DFT results

* amorphous SiO2 with 4.1 Si-CH3 per nm², recoil ejection of H from the surface, kick along the outward normal to the H atom, which has 1 H-C bond to the surface and is outermost, 1.45 nm² cell at 0 K, one trajectory after a recoil of 5.086 eV: r²SCAN molecular dynamics (remark: a learned potential made the glass) maximum restoring force F_max on H 4.36 eV/Å, vertical rise Δz of H at maximum force 0.62 Å, outgoing angle θ_out measured from the normal as the H gets clear of the surface 51 deg, kinetic energy of H parallel to the surface at the moment of escape 0.11 eV, E_kin of the slab at the instant the ejected H clears the surface 0.12 eV, greatest atomic displacement in the substrate at the instant the recoiling H escapes 1.06 Å